## bare (100) face of TiN, C atom (in C8H10O2Ru; bonded to O and Ru; C-O 1.20 Å, C-Ru 1.84 Å) of the adsorbed product of the step Ru(dmbd)(CO)3 → Ru(dmbd)(CO)2* + CO* (dmbd = 2,3-dimethylbutadiene), 0.86 nm⁻² coverage
PBEsol ΔSCF on r2SCAN+rVV10 geometries results
remark: its lab check passed, but had no case like this; the product may have lower forms
C 1s binding energy (referenced to the Fermi level, calibrated to one measured line): 285.77 eV

## bare (110) face of RuAl, C atom (bonded to 3 H and Ga, and to Ru of the surface; one of 2 alike) of intact adsorbed GaMe3, 1.00 nm⁻² coverage
RPBE ΔSCF on r2SCAN+rVV10 geometries results
remark: its lab check passed, but had no case like this; at best metastable, as a reacted form is lower
C 1s binding energy (referenced to the Fermi level, calibrated to one measured line): 283.39 eV

## bare Si(100), with buckled dimers (p(2×2)), C atom (in C4F6, which has no bond to the surface; bonded to 2 F and 2 C; one of 2 alike) of reacted octafluorocyclobutane (split into C4F6 (with no bond to the surface) and 2 × F (on Si)), coverage 0.85 per nm²
HSE06 ΔSCF on r2SCAN+rVV10 geometries results
remark: its lab check passed, but had no case like this; other products may be lower
C 1s binding energy (referenced to the vacuum level of the adsorbate-free surface, calibrated to one measured line): 296.13 eV

## hydroxylated (-111) surface of monoclinic HfO2 with 2.3 terminal and 2.3 bridging OH groups per nm², C atom (in C8H20HfN2; bonded to 2 H, N and C; one of 4 alike) of the adsorbed product of the step O-H* + O-Hf(NEt2)3* → (O)2Hf(NEt2)2* + HNEt2 (earlier: Hf(NEt2)4 binds at O-H and loses NEt2 as HNEt2), 0.76 nm⁻² coverage
PBEsol ΔSCF on r2SCAN+rVV10 geometries results
remark: its lab check passed, but had no case like this; the product may have lower forms
C 1s binding energy (referenced to the vacuum level of the adsorbate-free surface, calibrated to one measured line): 290.10 eV